| Compound | Space group | Case | Functional | Result |
|---|---|---|---|---|
| CdHe2SnF6 | Fm-3m | - | DFT (PBEsol) | shear modulus (VRH average) 23.67 GPa; VRH Young's modulus 64.08 GPa; C11 166.0 GPa; C12 26.39 GPa; C44 9.10 GPa |
| Ag2TeI4 | I4/m | - | r2SCAN+D3(BJ)-ATM | atomic volume 35.7 Å³/atom |
| MoTa2C2Si | I4mm | - | MACE-MPA-0 (machine-learned potential) | K_0 238 GPa |
| PdCo2FeN | P4/mmm | +2.25% shear strain between [110] and [001] | SCAN | net spin moment 1.33 μB/atom |